Computed values

fluorinated m-HfO2(001) with 7.6 bridging F/nm², surface Hf atom (bonded to 4 O and 2 F, and to O of the adsorbate; 1.0 Å below the adsorbate-free surface's top heavy atom) beside intact adsorbed RuO4, surface concentration Γ = 0.95 nm⁻²
functional: r²SCAN ΔSCF on r²SCAN+rVV10 geometries
remark: its lab check passed, but had no case like this; one of several forms of this termination; the surface is metastable, as it has a lower form; less sure for a transition metal in a compound
core-level Hf 4f7/2 binding-energy shift (relative to the substrate's own line): 0.14 eV
initial-state part of the Hf 4f7/2 shift (relative to the substrate's own line): -0.11 eV
final-state (screening) part of the Hf 4f7/2 shift (relative to the substrate's own line): 0.25 eV